Calculated properties

C₁₂H₁₂N₂O₅S (P-1); r2SCAN+rVV10 shifted to the HSE06 gap; calculated offset of the absorption onset above the band gap: 0.07 eV; direct absorption onset at α = 10 μm⁻¹: 2.67 eV; absorption coefficient at 589 nm from direct transitions: 0.00 per μm; ideal solar cell efficiency η (thickness L = 0.5 μm, direct absorption): 11.1 %
InGaSeS2 (Cmc21); r2SCAN+rVV10 shifted to the HSE06 gap; calculated offset of the absorption onset above the band gap: 0.21 eV; direct absorption onset at α = 10 μm⁻¹: 3.44 eV; absorption coefficient at 589 nm from direct transitions: 0.00 per μm; ideal solar cell efficiency η (thickness L = 0.5 μm, direct absorption): 9.7 %
LiV₂(PO₄)₃ (P2₁/c); r2SCAN+U shifted to the HSE06 gap; calculated offset of the absorption onset above the band gap: 0.05 eV; direct absorption onset at α = 10 μm⁻¹: 3.07 eV; absorption coefficient at 589 nm from direct transitions: 0.00 per μm; ideal solar cell efficiency η (thickness L = 0.5 μm, direct absorption): 7.8 %
CsPbCuF6 (Imma); r2SCAN shifted to the HSE06 gap; calculated offset of the absorption onset above the band gap: 0.09 eV; direct absorption onset at α = 10 μm⁻¹: 2.25 eV; absorption coefficient at 589 nm from direct transitions: 3.4 per μm; ideal solar cell efficiency η (thickness L = 0.5 μm, direct absorption): 25.7 %
In₂NpBr₄F₂ (C2/m); r2SCAN+rVV10 shifted to the HSE06 gap; calculated offset of the absorption onset above the band gap: 0.10 eV; direct absorption onset at α = 10 μm⁻¹: 4.16 eV; absorption coefficient at 589 nm from direct transitions: 0.00 per μm; ideal solar cell efficiency η (thickness L = 0.5 μm, direct absorption): 13.1 %
Rb₅UTe₅ (C2/m); r2SCAN+rVV10 shifted to the HSE06 gap; calculated offset of the absorption onset above the band gap: 0.07 eV; direct absorption onset at α = 10 μm⁻¹: 1.33 eV; absorption coefficient at 589 nm from direct transitions: 9.6 per μm; ideal solar cell efficiency η (thickness L = 0.5 μm, direct absorption): 30.3 %
Tl₂MnBr₄Cl₂ (I4/mmm); r2SCAN+U+rVV10 shifted to the HSE06 gap; calculated offset of the absorption onset above the band gap: 0.33 eV; direct absorption onset at α = 10 μm⁻¹: 1.89 eV; absorption coefficient at 589 nm from direct transitions: 28 per μm; ideal solar cell efficiency η (thickness L = 0.5 μm, direct absorption): 23.6 %
Cr₂MoO₈ (Cmm2); r2SCAN+U+rVV10 shifted to the HSE06 gap; calculated offset of the absorption onset above the band gap: 0.03 eV; direct absorption onset at α = 10 μm⁻¹: 2.72 eV; absorption coefficient at 589 nm from direct transitions: 0.00 per μm; ideal solar cell efficiency η (thickness L = 0.5 μm, direct absorption): 10.6 %
Cs2GaTiS4 (Fddd); r2SCAN+rVV10 shifted to the HSE06 gap; calculated offset of the absorption onset above the band gap: 0.02 eV; direct absorption onset at α = 10 μm⁻¹: 2.26 eV; absorption coefficient at 589 nm from direct transitions: 0.00 per μm; ideal solar cell efficiency η (thickness L = 0.5 μm, direct absorption): 13.0 %
Ca₃Er₂PuN₆ (C2/m); r2SCAN shifted to the HSE06 gap (remark: 4f levels left out); calculated offset of the absorption onset above the band gap: 0.29 eV; direct absorption onset at α = 10 μm⁻¹: 2.70 eV; absorption coefficient at 589 nm from direct transitions: 4.6 per μm; ideal solar cell efficiency η (thickness L = 0.5 μm, direct absorption): 21.5 %
BaWF6 (C2/m); r2SCAN+U shifted to the HSE06 gap; calculated offset of the absorption onset above the band gap: 3.43 eV; direct absorption onset at α = 10 μm⁻¹: 6.64 eV; absorption coefficient at 589 nm from direct transitions: 0.00 per μm; ideal solar cell efficiency η (thickness L = 0.5 μm, direct absorption): 1.3 %
Rb2CuCl5 (I4mm); r2SCAN+rVV10 shifted to the HSE06 gap; calculated offset of the absorption onset above the band gap: 0.22 eV; direct absorption onset at α = 10 μm⁻¹: 1.39 eV; absorption coefficient at 589 nm from direct transitions: 32 per μm; ideal solar cell efficiency η (thickness L = 0.5 μm, direct absorption): 25.8 %
Co₂OF₃ (Cmcm); r2SCAN+U shifted to the HSE06 gap; calculated offset of the absorption onset above the band gap: 0.22 eV; direct absorption onset at α = 10 μm⁻¹: 2.64 eV; absorption coefficient at 589 nm from direct transitions: 0.00 per μm; ideal solar cell efficiency η (thickness L = 0.5 μm, direct absorption): 10.3 %
Th₄PaO₁₀ (I4/m); r2SCAN shifted to the HSE06 gap; calculated offset of the absorption onset above the band gap: 0.13 eV; direct absorption onset at α = 10 μm⁻¹: 2.42 eV; absorption coefficient at 589 nm from direct transitions: 0.00 per μm; ideal solar cell efficiency η (thickness L = 0.5 μm, direct absorption): 15.9 %
Ba3WP4 (Pbca); r2SCAN+rVV10 shifted to the HSE06 gap; calculated offset of the absorption onset above the band gap: 0.13 eV; direct absorption onset at α = 10 μm⁻¹: 1.72 eV; absorption coefficient at 589 nm from direct transitions: 31 per μm; ideal solar cell efficiency η (thickness L = 0.5 μm, direct absorption): 30.2 %
PbSc₂Se₄ (Pnma); r2SCAN+rVV10 shifted to the HSE06 gap; calculated offset of the absorption onset above the band gap: 0.54 eV; direct absorption onset at α = 10 μm⁻¹: 2.89 eV; absorption coefficient at 589 nm from direct transitions: 0.00 per μm; ideal solar cell efficiency η (thickness L = 0.5 μm, direct absorption): 9.9 %